We ran DFT-HSE06 on La6P5S (C2/m) and found that its density of states within about 0.4 eV of the Fermi level is 0.167 states/eV per atom.